alpha-cristobalite SiO$_2$ (101) with NH$_2$ sites at an areal density of 4.9 per nm², reaction N-H* + AlCl3 → N-AlCl2* + HCl (first ligand exchange), 1.63 nm² simulation cell; ωB97M-V//r2SCAN+rVV10 (remark: not checked against measurements; the surface is metastable, as it has a lower form); reactant adsorption energy (negative if bound): -2.30 eV; reaction energy from separated reactants to separated products: -0.91 eV; reaction energy at the most stable site found, from separated reactants to separated products: -0.96 eV; E$_{rxn}$ with the gaseous product still adsorbed, relative to the separated reactants: -1.29 eV; desorption energy of the volatile product: 0.38 eV
uncovered monoclinic HfO$_2$ (-111), ligand transfer O* + BBr3 → O-BBr2* + Br*, which hands Br to a top Hf atom (originally bonded to 6 O), in-plane supercell area: 1.31 nm2; HSE06-D3(BJ)//r2SCAN+rVV10 (remark: not checked against measurements); reactant adsorption energy before reaction (negative means binding): -3.47 eV; reaction energy ΔE$_r$ from the isolated reactants to the product: -3.41 eV
Cl-covered Si(001)-2×1, reaction BH3(g) + Cl* → BH2* + HCl(g) (exchange with a surface group; the two bonds swap partners) at a surface Si atom, 2.36 nm² cell; r2SCAN+rVV10 (remark: not checked against measurements); E$_{ads}$ before reaction (negative = bound): -0.22 eV; reaction energy from separated reactants to separated products: 0.70 eV; net energy change for adsorption plus surface reaction, starting from separated reactants and excluding product desorption: 0.28 eV; energy of desorption of the volatile reaction product: 0.42 eV
H-covered pseudomorphic Si$_{0.5}$Ge$_{0.5}$(001)-2×1 with the in-plane lattice of Si, film strain −2.0%, reaction PH3(g) + H* → PH2* + H2(g) (exchange with a surface group; the two bonds swap partners) at a surface Si atom, 2.36 nm² simulation cell; rev-vdW-DF2//r2SCAN+rVV10 (remark: not checked against measurements; one random arrangement of the alloy); reactant adsorption energy (negative if bound): -0.21 eV; reaction energy from separated reactants to separated products: -0.31 eV; E$_{rxn}$ with the gaseous product still adsorbed, relative to the separated reactants: -0.35 eV; desorption energy of the volatile product: 0.04 eV